Computed values

amorphous InGaZnO4 (cooled at 3 K/ps), Zn atom (neighbours O at 1.97, 2.05, 2.14 and 2.32 Å; H at 1.65 Å; nearest metal Zn at 2.70 Å; 1.65 Å from the defect) at interstitial H (charge -1; as H on metal; nearest metals Zn at 1.6 Å, Zn at 1.8 Å, Ga at 3.0 Å, Zn at 3.4 Å and Zn at 3.4 Å) by LAK on r2SCAN geometries (remark: such values missed their lab check; a learned potential made the glass; usually not the lowest form at this charge; includes a lasting rearrangement of the glass) → zinc-67 quadrupolar coupling C_Q 21.2 MHz, electric field gradient asymmetry parameter 0.67
polar o-phase (Pca21) HfO2 (001) film with 6 layers of metal ions and vacuum on both sides, polarization axis c, -1.5% applied biaxial strain, adsorbate-free, faces identified by their as-cleaved polarity by r2SCAN+rVV10 (remark: not checked against measurements; the film left that phase as it relaxed, and what it became depends on the search; the k-mesh can miss a band edge) → ionisation energy EI on the P+ side 7.58 eV, ionization energy (IE) at the face with negative polarization charge 7.58 eV, electron affinity χ of the positively poled surface 3.36 eV, electron affinity E_vac − EC on the side with negative bound polarization charge 3.36 eV, computed band gap (counting any surface states) 4.22 eV
B2 nickel monoaluminide (Pm-3m, cubic), Ni-site Ru by RPBE (remark: not checked against measurements) → trace of the relaxation volume tensor 3.4 Å³, formation energy sensitivity to equibiaxial tensile strain in the (001) plane, ∂E_form/∂ε -22 meV/%, dE_f/dε (uniaxial stress ∥ [100], tensile ε > 0) -7 meV/%
electron-impact ion-pair formation from gas-phase FeCl2(CO) producing FeCl2⁻ and CO⁺ by r2SCAN-D4//ωB97X-D3(BJ) (remark: not checked against measurements) → thermodynamic threshold (T = 0 K) 12.52 eV
the reaction NbH3Cp2(g) + 4 SiH3N(CH3)2(g) → NbSi2(s) + 2 cyclo[CH(SiH3)CHCHCHCH](g) + 4 CH3NCH2(g) + 13/2 H2(g) by CCSD(T) with measured sublimation enthalpies and rev-vdW-DF2's formation energy of the solid → reaction enthalpy ΔH at T = 298 K 4.39 eV
Cu5Sn2Te7 (C2), r2SCAN structure, axes b < c < a by HSE06 hybrid DFT (remark: without dispersion, so weakly bound layers or chains may lie too far apart) → average carrier speed at the Fermi level 5.30 ×10⁵ m/s
alpha-quartz silicon(IV) oxide (P3221, trigonal), O-site F neighboring O-site F, charge -1, spin 1/2, about C1 symmetry, nucleus: Si with 4 O at 1.58 to 1.63 Å, 3.14 Å from the atom with the most spin by HSE06 hybrid DFT (remark: this charge is never the stable one) → integrated spin magnetization in the atom's Voronoi volume 0.009 electrons, Ns↑ − Ns↓ in the atom's PAW sphere 0.003 electrons, net p-electron spin within the atom's projector augmented-wave sphere 0.004 electrons, atomic d spin population ρd (PAW sphere) 0.002 electrons
wurtzite AlN (P63mc), Cl on N's site, in its lowest form at each charge by HSE06 hybrid DFT (remark: not checked against measurements) → charge-state +1 relaxation volume, Fermi level pinned to the valence band edge 13.9 Å³, ΔV_rel (q = +1, EF = EC) 20.9 Å³, dE_f/dε_∥ ((001) biaxial strain, tension positive, charge state +1, EF = E_VBM) -158 meV/%, strain derivative of the defect formation energy for uniaxial stress along [100] (tensile strain positive), charge state +1, EF at the VBM, minimum over defect orientations -63 meV/%, max ∂E_form/∂ε for [100] uniaxial stress, tension positive, maximum taken over orientations, charge state q = +1, εF = VBM -43 meV/%
2H-MoTe2 (P63/mmc), Ge on Te's site by HSE06 hybrid DFT (remark: a lower state may be missing) → PL FWHM (300 K, hole capture, initial charge -1) 0.35 eV
CH3O* dissociation to CH3* + O* on Ni-terminated δ-Ni2Si(100) (cell axes ordered b < a < c) by optB88-vdW//rev-vdW-DF2 (remark: not checked against measurements) → energy of reaction with all species adsorbed separately -0.28 eV
the gas-phase reaction BMe2(StBu) → BMe2 + StBu by CCSD(T)//PBE0-D3(BJ) (remark: not checked against measurements) → bond strength as the dissociation enthalpy at T = 298 K 438.0 kJ/mol
amorphous Al2O3 with 7.2 OH per nm², reaction O-[C3H9Si]* + MoOF4 → O-MoOF3* + [C3H9Si]F at a full inhibitor layer of (dimethylamino)trimethylsilane (bound by SiMe3(NMe2) + H* → SiC3H9* + C2H7N; 2.7 per nm²), 1.11 nm² cell by rev-vdW-DF2//r2SCAN+rVV10 (remark: not checked against measurements; an unconfirmed saddle; one patch of a glass that a learned potential made; the slab has a lower form) → TS energy relative to separated reactants 0.44 eV, activation energy from the adsorbed state 0.88 eV
hexagonal molybdenum monocarbide (MoC) (P-6m2, hexagonal), H in an interstitial position, in equilibrium with H2 at 1 bar, compound phases excluded by RPBE on rescaled r2SCAN geometries (remark: not checked against measurements) → log10 of the equilibrium concentration of dissolved H in atoms per host atom at 100 °C -15.1, log10 of the equilibrium concentration of dissolved H in atoms per host atom at 400 °C -10.0, log10 of the equilibrium concentration of dissolved H in atoms per host atom at 800 °C -7.7
ion-pair dissociation of gaseous InS into In⁺ and S⁻ by electron impact by ωB97M-V//ωB97X-D3(BJ) (remark: not checked against measurements) → thermodynamic threshold (T = 0 K) 6.64 eV
metal-insulator-metal stack of amorphous HfO2 and amorphous SiO2 with TiN(001) electrodes (oxygen excess of 1.7 nm⁻²), Ti atom (bonded to 1 O at 1.89 Å and 6 N at 2.05 to 2.34 Å; bonded to the added O; 2.1 Å into the electrode from the electrode's outer plane against the amorphous HfO2) at interstitial O (3.2 Å into the electrode from the electrode's outer plane against the amorphous HfO2) in a stack by r2SCAN ΔSCF (remark: atoms' shifts narrowly missed their lab check; one small model of the interface) → Ti 2p3/2 core-level binding energy referenced to EF and calibrated against one experimental peak 455.32 eV, Ti 2p core-level shift (CLS) referenced to the mean binding energy within the electrode in the absence of the defect 0.19 eV
pristine (001) facet of C54-type TiSi2, Cl atom (in C2H6AlCl; bonded to Al, and to Ti of the surface) of reacted AlMe2Cl (inserted into a surface bond), adsorption density 0.64 nm⁻² by r2SCAN on r2SCAN+rVV10 geometries (remark: the thin slab distorts; the surface is metastable, as it has a lower form; other products may be lower) → Cl Bader charge (ground state) -0.78 e, Bader charge on core-ionised Cl, counting the hole's positive charge -0.09 e, Bader electrons gained by the adsorbate upon core-hole creation (overestimates the charge transfer) 0.42